First-principles data

MoRu3 (P-6m2) by DFT-r2SCAN → G-modulus 151 GPa, Young's modulus (Y) 390 GPa
Fe17Re12 (I-43m, #217) by DFT-r2SCAN → volume per atom 14 Å^3/atom
ZnPt3O6 (Cmmm) by DFT-r2SCAN → net magnetization 0.0 μ_B/atom
Ag3O4Sb (P4122, #91), gap: HSE06, wavelength: 589, thickness: 500 by r2SCAN with independent particles and HSE06's gap, at long wavelengths → long-wavelength refractive index (IPA) 2.29, Δn(ω→0) in the IPA 0.012